Calculated properties

The (010) surface of Ti5TaC3 in C2/m was studied in r2SCAN, where its Ead of H using r²SCAN equals -1.22 eV.